Calculated properties

With DFT (r2SCAN), we obtain for a Ga atom (bonded to 4 O; to 6 O without the defect; 2.53 Å from the defect) at interstitial H (charge -1; as a hydroxyl; nearest metals Ga at 2.5 Å, Ga at 2.5 Å, Ga at 2.5 Å, Zn at 2.6 Å and Ga at 3.2 Å) in amorphous Ga-Zn oxide (Ga:Zn = 5:1) (remark: such values missed their lab check; a learned potential made the glass; metals trap two of the electrons) a gallium-71 quadrupolar coupling C_Q of 24.6 MHz and a ηQ of 0.84. Calculations on a Ga atom (bonded to 4 O at 1.83 to 1.95 Å) in amorphous In-Ga-O with In:Ga = 1:5 (pristine, quenched model 3) with DFT (r2SCAN) (remark: such values missed their lab check; a learned potential made the glass; the sign means little, as η is near 1) yield a gallium-71 quadrupolar coupling C_Q of 25.8 MHz and a ηQ of 0.92. Calculations on a Ga atom (bonded to 4 O; 4.00 Å from the defect) at an O vacancy holding two H (charge 0; as two H on metals; the missing O was bonded to 3 Ga; nearest metals Ga at 1.8 Å, Ga at 1.9 Å, Ga at 2.0 Å, Ga at 2.8 Å and Ga at 3.2 Å) in Ga2O3 with an amorphous structure with LAK on r2SCAN geometries (remark: such values missed their lab check; a learned potential made the glass) yield a gallium-71 quadrupolar coupling C_Q of 13.7 MHz. Calculations on a Ga atom (bonded to 4 O at 1.82 to 1.88 Å) (the higher in coupling of 2 such) in amorphous Ga-Zn oxide (Ga:Zn = 2:1) (defect-free, quenched sample 8) with DFT (r2SCAN) (remark: such values missed their lab check; a learned potential made the glass; the sign means little, as η is near 1) yield a gallium-71 quadrupolar coupling C_Q of -13.5 MHz and a ηQ of 0.93. With HSE06 on r2SCAN geometries, we obtain for a Ga atom (bonded to 4 O; 3.46 Å from the defect) at interstitial H (charge +1; as a hydroxyl; nearest metals Ga at 2.5 Å, Ga at 2.5 Å, Ga at 2.8 Å, Ga at 2.8 Å and In at 3.0 Å) in a-InGaZnO (In:Ga:Zn = 1:4:1) (remark: such values missed their lab check; a learned potential made the glass; the sign means little, as η is near 1) a gallium-71 quadrupolar coupling C_Q of 14.8 MHz.